When the reaction S(g) → S(surface) on originally adsorbate-free Si(100) with buckled dimer rows in p(2×2) order, with 0.8 S nm⁻² added by adsorption (1.18 nm² cell) is calculated with r2SCAN+rVV10 (remark: this method missed its lab check on metals), the avg. reaction energy, zero to current coverage is -4.97 eV. When the reaction 1/2 F2(g) → F(surface) on initially bare Ir(100), after adsorbing 0.9 F per nm² (1.18 nm² cell) is calculated with rev-vdW-DF2//r2SCAN+rVV10 (remark: r2SCAN+rVV10 missed its lab check), the avg. reaction energy, zero to current coverage is -2.69 eV.